DFT results

Fe3Ti2Zr [P4/mmm] by r2SCAN meta-GGA => absorptive part ε2 of the interband dielectric function averaged from 800 to 2500 nm 26